DFT results

1. S4Sc5Sn (I4/m): r²SCAN Fermi-level density of states g(EF) in the presence of SOC 0.44 per eV per atom
2. C4N4Te (P2_12_12_1): r2SCAN+rVV10 electron effective mass m* 1.90 m₀